Calculated properties

1. Y3RuGa3Sn2 (space group P-62m): DFT (r2SCAN) bulk modulus B_0 78 GPa
2. Mn5Cr4O12 (space group P-1, no. 2): r2SCAN+U shifted to the HSE06 gap refractive index n (λ → ∞) 2.12, ε_inf 4.50, index of refraction at 589 nm 2.21, optical birefringence (λ → ∞) 0.068, birefringence Δn at 589 nm 0.077, absorption threshold for vertical transitions at α = 1 μm⁻¹ 2.65 eV
3. Sr2Pd2Zn (space group Immm): DFT (r2SCAN) mean Bader atomic volume of strontium 20.4 Å³, mean Bader atomic volume of palladium 28.6 Å³, mean Bader atomic volume of zinc 22.1 Å³
4. Mg30NiCoO32 (space group P4/mmm): r2SCAN+U shifted to the HSE06 gap absorption threshold for vertical transitions at α = 1 μm⁻¹ 5.31 eV, computed absorption threshold measured from the band-gap energy 0.58 eV, absorption threshold for vertical transitions at α = 10 μm⁻¹ 6.76 eV, direct absorption coefficient at 589 nm 0.00 per μm, ideal solar conversion efficiency of a 0.5 micron thick PV cell without phonon-assisted absorption 0.0 %
5. La3NiGa3Ge2 (space group P-62m, no. 189): DFT (r2SCAN) volume-normalised absorption cross-section of a small spherical particle in water over 400–700 nm 11 μm²/μm³, volume-normalised absorption cross-section of a small spherical particle in water over 700–1350 nm 3.9 μm²/μm³
6. ZrNiRuGa (space group F-43m, no. 216): DFT (r2SCAN) magnetic polarization J 0.13 T, spin polarization of the density of states at the Fermi level -7 %
7. NbCoRu2 (space group Amm2, no. 38): DFT (r2SCAN) shear modulus of elasticity 95.0 GPa, E-modulus 252 GPa, Poisson's ratio (μ) 0.33, crystallographic density D_x 10.6 g/cc, incompressibility K 240 GPa, universal elastic anisotropy (A_U) 0.17
8. Y5Cu2Ga (space group I4/mcm, no. 140): DFT (r2SCAN) Ga atomic magnetic moment μ(Ga) 0.04 Bohr magnetons